DFT results

When A15 Mo₃Ge (Pm3̄n) is calculated with BLYP, the density of states within about 0.4 eV of the Fermi energy is 0.519 states/eV per atom. When substitutional Si on the Ge site (Si_{Ge}) (4-fold site) in La₂Zn₄SnGe₃ (C222) (1 in 9) is calculated with optPBE-vdW, the density of states within about 0.4 eV of the Fermi energy is 0.422 states/eV per atom. When substitutional B on the C site (B_{C}) (next to 3 Hf and 3 Ta) in V₂HfTa₂C₅ (R3m) (1 in 20) is calculated with HSE06, the density of states within about 0.4 eV of the Fermi energy is 0.230 states/eV per atom. When Ge substituting for P in CaCuP (P63/mmc) (25% Ge) is calculated with r2SCAN, the density of states within about 0.4 eV of the Fermi energy is 0.177 states/eV per atom. When substitutional Pd on the Pt site (Pd_{Pt}) in Pt₂CuIn₄ (R3̄m) (1 in 8) is calculated with r2SCAN, the density of states within about 0.4 eV of the Fermi energy is 0.423 states/eV per atom. We ran r2SCAN+SOC on substitutional Sb on the Ge site (Sb_{Ge}) in In₂SnGeTe₄ (P2/m) (1 in 4) and found that its density of states within about 0.4 eV of the Fermi energy is 0.383 states/eV per atom. When substitutional Mn on the Co site (Mn_{Co}) in CaCo₂BP (I4mm) (1 in 10) is calculated with r2SCAN, the density of states within about 0.4 eV of the Fermi energy is 0.437 states/eV per atom. We ran r2SCAN+rVV10 on RuO2 (P42/mnm) and found that its density of states within about 0.4 eV of the Fermi energy is 0.616 states/eV per atom. We ran HSE06 on substitutional Ga on the Al site (Ga_{Al}) (next to 6 Al and 8 Ru) in Ru₃AuAl₄ (Pmmm) (1 in 16) and found that its density of states within about 0.4 eV of the Fermi energy is 0.158 states/eV per atom. We ran r2SCAN on Ca substituting for Nb in C15 NbCo2 (Fd-3m) (1 in 8) and found that its density of states within about 0.4 eV of the Fermi energy is 1.347 states/eV per atom. We ran LDA on substitutional Pb on the Ge site (Pb_{Ge}) (site 1 of 3) in HfCo₆Ge₄Si₂ (P312) (1 in 12) (remark: doubtful: the cells may differ in a second way, such as a distortion that only some of them made, so their differences needn't come from the stated change) and found that its density of states within about 0.4 eV of the Fermi energy is 0.685 states/eV per atom. We ran MS-B86bl on Nb substituting for Hf in Hf2ZrTaSi2 (Fmm2) (1 in 12) and found that its density of states within about 0.4 eV of the Fermi energy is 0.451 states/eV per atom. When substitutional Rh on the Mo site (Rh_{Mo}) (site 1 of 2) in molybdenum mononitride (P6₃/mmc) (1 in 16) is calculated with optB86b-vdW, the density of states within about 0.4 eV of the Fermi energy is 0.434 states/eV per atom. We ran r2SCAN on substitutional Ni on the Al site (Ni_{Al}) (site 1 of 3) in MnAl₆ (Cmcm) (1 in 24) and found that its density of states within about 0.4 eV of the Fermi energy is 0.441 states/eV per atom. We ran PBEsol on Hf₆FeTe₂ (P31m) and found that its density of states within about 0.4 eV of the Fermi energy is 0.700 states/eV per atom. When a neutral N interstitial in Hf2TiGe2 (P4/mbm) (30-atom cell) is calculated with HSE06, the density of states within about 0.4 eV of the Fermi energy is 0.449 states/eV per atom. We ran PBEsol on Sc₂Rh₃Sn₂ (R3m) and found that its density of states within about 0.4 eV of the Fermi energy is 0.438 states/eV per atom. We ran r2SCAN on TaNbRu₃ (Cmcm) and found that its density of states within about 0.4 eV of the Fermi energy is 0.632 states/eV per atom and its mixing energy relative to Ta₂Ru₃ and Nb₂Ru₃ in the I4/mmm structure is -0.094 meV atom⁻¹. We ran HSE12 on neutral B in an interstitial position (Bᵢ) in LaYAl₂ (Fm3̄m) (32-atom cell) and found that its density of states within about 0.4 eV of the Fermi energy is 0.343 states/eV per atom. We ran r2SCAN+rVV10 on a neutral Ru-on-Ni antisite (Ru_{Ni}) in BaNiRuGe₂ (I4̄m2) (25-atom cell) and found that its density of states within about 0.4 eV of the Fermi energy is 0.384 states/eV per atom. When neutral H in an interstitial position (Hᵢ) in BiRu₃O₆ (R3) (30-atom cell) is calculated with HISS, the density of states within about 0.4 eV of the Fermi energy is 0.353 states/eV per atom. When substitutional Al on the Mg site (Al_{Mg}) (site 3 of 3) in Mg₅In (C2/m) (1 in 45) is calculated with mBEEF, the density of states within about 0.4 eV of the Fermi energy is 0.386 states/eV per atom. We ran HSE12s on TaSn₂PtSe₈ (P3m1) and found that its density of states within about 0.4 eV of the Fermi energy is 0.171 states/eV per atom. We ran HSE06 on La4Zn4SiGe3 (C2) and found that its density of states within about 0.4 eV of the Fermi energy is 0.407 states/eV per atom.